fcc copper, (Mo_Cu + Vac_Cu) complex, ground-state configuration along the migration path by GGA-PBEsol (remark: a rival form or path lies close; this method missed its lab check) -> lowest principal elastic dipole moment (positive sign: defect expands the lattice) 1.0 eV, middle principal value of the elastic dipole tensor Pij (positive = expands the crystal) 1.0 eV, largest principal value of the elastic dipole tensor (positive for lattice expansion) 1.6 eV
a-SiO2 (4.1 OH/nm²), Hf(NO3)4 adsorbed on a full inhibitor layer of bis(dimethylamino)dimethylsilane (bound by SiMe2(NMe2)2 + H* → SiC4H12N* + C2H7N; 2.1 per nm²), 1.45 nm² surface unit cell, gas-phase pressure of 10 Pa by transition-state theory on rev-vdW-DF2//r2SCAN+rVV10 (remark: not checked against measurements; one patch of a glass that a learned potential made; the slab has a lower form; with estimated vibrations) -> log10 θ_mol,eq (fractional, non-reactive) at 250 °C -10.4
ruthenium aluminide (space group Pm-3m, no. 221), (2 -1 1) surface, unreconstructed, vicinal to Al-ended (100), second lowest-energy edge termination in PBEsol at midway chemical potentials, whose least coordinated atom is Al with 4 neighbours, with 1 more Al atom per period than the crystal and its terraces would have by LDA on rescaled PBEsol geometries (remark: not checked against measurements) -> workfunction 4.20 eV
polar Pca2₁ Hf0.5Zr0.5O2 containing Sc on 6.25% of cation sites together with compensating O-site vacancies on 1.56% of O sites, ε_biax = -1%, (111) film, one Hf15Zr15Sc2O63 SQS, monodomain, axes: 1 long, 3 along P (P = 0 in fluorite) by DFT-LDA (remark: not checked against measurements) -> elastic stiffness constant C44 86 GPa, elastic stiffness constant C55 94 GPa, elastic stiffness constant C66 129 GPa
substitutional nitrogen impurity (N_O) in an amorphous oxide of In and Zn in the atomic ratio 5:1, at the position of a host O atom formerly bound to In (2.09 Å), In (2.14 Å) and In (2.19 Å) by r2SCAN meta-GGA (remark: a learned potential made the glass; not checked against measurements, and a related check on crystals missed; one site in one model) -> (+1/−1) charge transition level above the VBM 1.07 eV
hydrogenated amorphous silicon carbide (SiC:H) with 42% H (modelled as Si40C44H60), reaction Si-H + NH3 → Si-NH2 + H2 of one molecule with one Si-H bond, at one 1.49 Å bond picked as typical, with the attacked Si bonded to 1 H, 2 C and 1 Si, and the leaving H to 1 Si by transition-state theory on r2SCAN+rVV10 (remark: not checked against measurements; the glass is a bond-switching model; no tunnelling or back reaction) -> lg A at 900 °C (prefactor A in s⁻¹, incl. ZPVE contribution) 12.0
diamond cubic silicon, Cr_Si, most stable configuration of each charge state by DD-r2SCAN -> minimum eigenvalue of the elastic dipole tensor P(q = -1), electron chemical potential at the VBM (positive for a defect that expands the host) -1.0 eV, P2 (principal elastic dipole components ordered P1 ≤ P2 ≤ P3, positive = expansive), q = -1, EF = E_VBM -0.1 eV, P1 in the -1 charge state for EF = Ev (elastic dipole principal values ordered P1 ≥ P2 ≥ P3, positive for dilatation of the crystal) 8.4 eV
clean AlAs(110) surface, reaction Te (adatom) + As (top layer) → Te (top layer) + As (adatom) (an adatom's exchange into the top layer), cell cross-section 1.36 nm² parallel to the surface by transition-state theory on RPBE//r2SCAN+rVV10 (remark: not checked against measurements; a spin crossing wasn't calculated; its electronic state is in doubt) -> log10(k/s⁻¹) at 400 °C 4.2, log10(k/s⁻¹) at 550 °C 5.8, log10(k/s⁻¹) at 700 °C 6.9
4H-silicon carbide, (C_i + N_i) complex, 4H polytype, charge 0, spin 1/2, about C1 symmetry, nucleus: Si with 4 C at 1.84 to 1.89 Å, 2.75 Å from the atom with the most spin by r2SCAN on HSE06 geometries (remark: this charge is never the stable one; the isotropic part lacks core polarization) -> isotropic part of the ²⁹Si hyperfine tensor -109 MHz, axial component b of the ²⁹Si hyperfine tensor (A∥ = a + 2b) -7.09 MHz
RhSi (space group P213), Si vacancy by RPBE (remark: the same calculation in r2SCAN missed its lab check on diffusion in compounds) -> effective defect formation energy in the stoichiometric compound at 300 °C 1.02 eV
clean (110) facet of W, reaction FC6H4NH2 → C6H5FN* + H* (by N-H scission), cell footprint 1.13 nm² by r2SCAN+rVV10 -> dTS(N–H) of the bond cleaved in the reaction 1.39 Å, lower limit on the imaginary-mode wavenumber at the TS 1388 cm^-1, ZPE correction to ETS (reference: separated reactants) -0.28 eV
amorphous Ga2O3, Ga atom (bonded to 5 O; to 6 O without the defect; 2.08 Å from the defect) at an O vacancy (charge +2; the missing O was bonded to 4 Ga; nearest metals Ga at 1.9 Å, Ga at 2.1 Å, Ga at 2.4 Å, Ga at 2.6 Å and Ga at 3.1 Å) by r2SCAN meta-GGA (remark: not checked against measurements; a learned potential made the glass; without the cell's charged background, about 0.2 eV higher per unit of positive charge; with the core hole its sign may differ) -> initial-state Ga 1s core-level binding energy shift relative to the Ga average in the defect-free film 0.00 eV, initial-state chemical shift of the Ga 1s XPS binding energy from the same atom's defect-free value 0.14 eV
rs-AlN with 4.17 cation% Y, cell and ions relaxed to zero stress, single Al46Y2N48 SQS cell by r2SCAN+rVV10 -> mean atomic charge of Al from Bader analysis 2.54 e, mean atomic charge of Y from Bader analysis 1.96 e, mean atomic charge of N from Bader analysis -2.52 e
La-doped layered hexagonal Ga0.75Sc0.25N (2.08% of cation sites, layers held flat), cell and ions relaxed to zero stress, single Ga35Sc12LaN48 SQS cell by HSE06 on r2SCAN+rVV10 geometries (remark: this method missed its lab check) -> theoretical band gap (counting any defect levels) 2.63 eV
Mg in place of one Ru atom 4.6 Å below the Ru(10-10) surface by rev-vdW-DF2 -> vertical offset of Mg above the highest atoms of the clean substrate -4.59 Å, distance of Mg from the ideal lattice position 0.00 Å, Mg–Ru NN distance 2.69 Å, q_Bader(Mg) 1.50 e, maximum host-atom displacement 0.05 Å
polar orthorhombic (Pca21) Hf0.5Zr0.5O2 with Si on 3.12% of the cation sites, stress-free, single Zr16Hf15SiO64 special quasirandom structure, collective polarization reversal through the Pbcm intermediate with oxygen crossing the cation planes by r2SCAN meta-GGA (remark: not checked against measurements) -> ferroelectric switching energy barrier 171.3 meV per formula unit, energy offset of the reversed-polarization state from the starting state, without dopant migration 0.4 meV per formula unit, spontaneous polarization Ps (half the switched charge along c) 73.2 μC/cm2